* gaseous Hf(OMe)4, name: tetramethoxohafnium: PBE0-D3(BJ)//ωB97X-D3(BJ) (remark: not checked against measurements; the ion is at best metastable) electron affinity E(optimized neutral) − E(optimized anion) -0.71 eV, anion vertical detachment energy 1.12 eV
* Cl substituting for Si at the coincidence interface of C54 TiSi2(001) with Ti-terminated TiN(111), one solute atom in 1.38 nm², cells matched 7:19 at the surfaces, in-plane twist 4.2°, TiN strains -3.1% and -3.6%, abc setting ordered shortest to longest: r2SCAN (remark: not checked against measurements; an idealized interface, with no sites tried inside the TiN; may not be fully relaxed; the host has moments that may be an artifact; the interface was relaxed in a higher electronic state; the fracture surfaces are metastable; the conductor would break within itself first) surface segregation energy of a substitutional solute from bulk TiSi₂ onto the TiSi₂ fracture surface (< 0 when bound) -3.23 eV
* C-for-Se substitution in a freestanding 1T-phase ZrSe₂ monolayer: HSE06 (remark: a shallow level, mostly set by the cell's size; depends on the cell's size; one charge is never the lowest in HSE06 (negative U); such values missed their lab check) (2-/1-) double acceptor level above the valence band 0.43 eV, (2-/1-) double acceptor level below the conduction band 0.78 eV, (-1/-2) charge transition level relative to the vacuum level -5.75 eV
* amorphous HfO₂ with 6.7 OH/nm², reaction [C6H5N]H* + Hf(NEtMe)4 → [C6H5N]Hf(NEtMe)3* + HNEtMe (Hf(NEtMe)4 = tetrakis(ethylmethylamido)hafnium) at a full inhibitor layer of aniline (bound by aniline + OH* → C6H6N* + H2O; 4.2 per nm²), less one molecule per cell,, cell footprint 1.19 nm²: r2SCAN+rVV10 (remark: one patch of a glass that a learned potential made) Bader charge of the reacting H atom at the transition state 0.48 e, Bader charge of the reacting Hf atom at the transition state 2.38 e
* amorphous indium zinc oxide with an atomic In:Zn ratio of 1:3, O atom (bonded to 2 In and 2 Zn; to 3 In and 2 Zn without the defect; 3.99 Å from the defect) at an O vacancy (charge +2; the missing O was bonded to 1 In and 3 Zn; nearest metals Zn at 2.1 Å, In at 2.2 Å, Zn at 2.3 Å, Zn at 2.4 Å and In at 3.4 Å): r2SCAN (remark: such values missed their lab check; a learned potential made the glass; includes a lasting rearrangement of the glass) C_Q (e²qQ/h) of ¹⁷O -2.24 MHz, asymmetry parameter η of the electric field gradient tensor 0.67
* amorphous 10:1:1 indium-gallium-zinc oxide, O atom (bonded to 3 In; 2.51 Å from the defect) (the higher in coupling of 2 such) at an O vacancy holding two H (charge 0; as two H on metals; the missing O was bonded to 3 In; nearest metals In at 1.7 Å, In at 2.3 Å, In at 2.3 Å, In at 3.1 Å and In at 3.6 Å): r2SCAN (remark: such values missed their lab check; a learned potential made the glass) C_Q (e²qQ/h) of ¹⁷O 4.80 MHz, asymmetry parameter η of the electric field gradient tensor 0.20
* amorphous Si₂N₂O surface carrying 1.7 × 10¹⁴ NH₂, 3.4 × 10¹⁴ OH and 3.4 × 10¹⁴ NH per cm², band of the antisymmetric Si-N stretch of NH bonded to two Si (mixed with the Si-O stretch of OH bonded to Si; 2 modes per cell), cell covering 1.2 square nanometres: r2SCAN+rVV10 (remark: such values missed their lab check in r2SCAN+rVV10; one small patch, and a learned potential made the glass) intensity-weighted band center in the harmonic approximation 920 cm⁻¹
* surface reaction HCOOH_ads → HCO_ads + OH_ads over Ir(111): rev-vdW-DF2 (remark: this method missed its lab check) energy barrier for the surface reaction from the adsorbed initial state 0.39 eV, transition-state energy relative to the gas-phase reactant -0.35 eV
* an isolated pair of neutral Te and Lu atoms, lowest electronic state found, the interaction energy over the bare nuclei's repulsion: scalar-relativistic r2SCAN (remark: not checked against measurements) screening function at an interatomic distance of 1.5 Å 0.00103, screening function at an interatomic distance of 1.6 Å 0.000734, screening function at an interatomic distance of 1.8 Å 0.000310, screening function at an interatomic distance of 2 Å 5.7e-05, screening function at an interatomic distance of 2.2 Å -9e-05, screening function at an interatomic distance of 2.4 Å -0.000168
* diamond-cubic Ge in Fd3̄m, substitutional erbium impurity: r2SCAN with HSE06 band edges (remark: a charge may not be stable; a further charge may be stable; this method missed its lab check) highest stable charge state 1 e, lowest value of q among the stable charge states -1 e
* Cu solute diffusion along the fcc-Au Σ7 (321)/[1̄11] symmetric tilt GB: r2SCAN (remark: this method missed its lab check; may depend on the cell's width) migration energy of the Cu interstitial or interstitialcy along [1̄11] 0.82 eV, migration energy of the Cu interstitial or interstitialcy along [14̄5] 0.82 eV
* Si₃H₈(a) + I(a) → SiH₃SiH₂SiH₂(a) + HI(a) on NbSi₂(101̄2) (Si-terminated): optB88-vdW//rev-vdW-DF2 (remark: the same calculation in rev-vdW-DF2 missed its lab check; no saddle was found on the path) energy of the highest point on the proposed path relative to the reactants adsorbed separately 1.24 eV
* amorphous 1:2:1 indium-gallium-zinc oxide, O atom (bonded to 3 Ga; 2.96 Å from the defect) at interstitial H (charge -1; as a hydroxyl; nearest metals Ga at 2.4 Å, In at 2.5 Å, Ga at 3.0 Å, In at 3.3 Å and Ga at 3.3 Å): r2SCAN (remark: such values missed their lab check; a learned potential made the glass; metals trap two of the electrons, and in HSE06 such forms are almost never as stable as charge +1; includes a lasting rearrangement of the glass) C_Q (e²qQ/h) of ¹⁷O 5.67 MHz, asymmetry parameter η of the electric field gradient tensor 0.29
* polar orthorhombic (Pca21) HfO₂ with Pr on 12.5% of the cation sites and compensating vacancies on 3.12% of the O sites, unstressed, disorder represented by a single Hf₂₈Pr₄O₆₂ quasirandom cell: r2SCAN+rVV10 (remark: not checked against measurements; the polar phase is strongly distorted) bulk modulus K (VRH) 202 GPa, modulus of rigidity (Hill average) 92 GPa
* Ge on In's site beside a vacancy of Se in free-standing monolayer InSe: HSE06 (remark: such sites, shapes and spins missed their lab check) net spin magnetic moment (q = +2) 1 μB, minimum Ge–Se distance for defect charge +2 2.42 Å, Bader charge of the Ge atom in charge state +2 0.38 e, net spin magnetic moment (q = +1) 0.0 μB, minimum Ge–Se distance for defect charge +1 2.51 Å, Bader charge of the Ge atom in charge state +1 0.28 e
* the aqueous equilibrium [VO2(C3H4O4)(H2O)3]⁺ ⇌ [VO(C3H2O4)(OH)(H2O)2] + H2O + H⁺, ligand, in any protonation state: malonate: ωB97M-V/SMD//B3LYP-D4 with no outer waters and a literature proton hydration energy (remark: this method missed its lab check; the method's mean absolute error on like measurements is 4.1 log units) pK_a at 25 °C -7.0, standard free energy of reaction (ΔG°_r, 25 °C) -40.1 kJ mol⁻¹